PBE+D4 run on orthorhombic K2NaGaP2 (potassium sodium gallium phosphide) (space group Ibam), +3% [010] uniaxial strain, lateral dimensions fixed finished: computed smallest direct gap = 1.232 eV
HSE06 run on HfGeSi4O12 (space group C2), at 3 GPa finished: computed smallest direct gap = 6.717 eV
PBE0 run on orthorhombic Si2GeSn (space group Pmm2) (remark: doubtful: the step to a band edge, which was taken from another method's bands, may not hold here) finished: computed smallest direct gap = 1.560 eV
HSE06 run on monoclinic SiGe (space group P2_1/m) finished: computed smallest direct gap = 1.271 eV